Cs3FeS5 (C2/c, monoclinic) | r²SCAN+rVV10 | max. atomic moment 3.23 Bohr magnetons | saturation magnetisation μ_0M_s 0.00 T | energy change from FM to the most stable non-FM ordering -544 meV per magnetic atom
F2OV (Cc, monoclinic) | r²SCAN+U+rVV10 | max. atomic moment 0.74 Bohr magnetons | saturation magnetisation μ_0M_s 0.00 T | energy change from FM to the most stable non-FM ordering -3 meV per magnetic atom
AlCo2Sc (Fm-3m, cubic) | r2SCAN (remark: the magnetic order is undecided) | max. atomic moment 0.64 Bohr magnetons | saturation magnetisation μ_0M_s 0.00 T | absolute value of the spin polarization at E_F 0.0 % | energy change from FM to the most stable non-FM ordering -1.2 meV per magnetic atom
SeTaTe (P6_3mc, hexagonal) | rev-vdW-DF2 (remark: the magnetic order is undecided) | max. atomic moment 0.15 Bohr magnetons | saturation magnetisation μ_0M_s 0.05 T | absolute value of the spin polarization at E_F 12 % | energy change from FM to the most stable non-FM ordering 3 meV per magnetic atom
CaFe2S4 (Pmna, orthorhombic) | r2SCAN | max. atomic moment 3.28 Bohr magnetons | saturation magnetisation μ_0M_s 0.00 T | energy change from FM to the most stable non-FM ordering -474.1 meV per magnetic atom
NpSi2Tc2 (I4/mmm, tetragonal) | r2SCAN | max. atomic moment 3.64 Bohr magnetons | saturation magnetisation μ_0M_s 0.00 T | absolute value of the spin polarization at E_F 0.0 % | energy change from FM to the most stable non-FM ordering -13 meV per magnetic atom
Cu2OCl2 (Fddd) | r2SCAN | max. atomic moment 0.57 Bohr magnetons | saturation magnetisation μ_0M_s 0.00 T | energy change from FM to the most stable non-FM ordering -20 meV per magnetic atom; vs expt.: ordered moment 0.64 μB (for Cu, powder neutron diffraction)
CrO8RbTi3 (P1, triclinic) | r²SCAN+rVV10 (remark: the magnetic order is undecided) | max. atomic moment 2.33 Bohr magnetons | saturation magnetisation μ_0M_s 0.19 T | energy change from FM to the most stable non-FM ordering 0.0 meV per magnetic atom
Ba2TaMoO6 (Cmmm) | r2SCAN | max. atomic moment 1.30 Bohr magnetons | saturation magnetisation μ_0M_s 0.00 T | energy change from FM to the most stable non-FM ordering -352 meV per magnetic atom
Cu3Li5O10 (C2/m, monoclinic) | PBE | max. atomic moment 0.36 Bohr magnetons | saturation magnetisation μ_0M_s 0.13 T | absolute value of the spin polarization at E_F 69 % | energy change from FM to the most stable non-FM ordering 0.0 meV per magnetic atom
ordered ReI1.5Cl2.5 (P2/c, monoclinic) | r²SCAN+rVV10 | max. atomic moment 1.27 Bohr magnetons | saturation magnetisation μ_0M_s 0.00 T
L12 Fe3Ga | r2SCAN | max. atomic moment 2.60 Bohr magnetons | saturation magnetisation μ_0M_s 1.75 T | absolute value of the spin polarization at E_F 48 % | energy change from FM to the most stable non-FM ordering 154 meV per magnetic atom; vs expt.: Fe3Ga (Fm-3m): ordered moment 2.18 μB (for Fe, 298 K, site D)